Simulation summary

## ReTe2 (P63/mmc)
rVV10 results
electronic density of states near the Fermi level (within about 0.2 eV): 0.870 states/eV per atom
C11: 72.88 GPa
C12: 72.89 GPa
C13: 13.21 GPa
C33: 48.17 GPa
C44: 14.57 GPa

## LaIr2Al2B (P4/mmm)
SCAN results
electronic density of states near the Fermi level (within about 0.2 eV): 0.610 states/eV per atom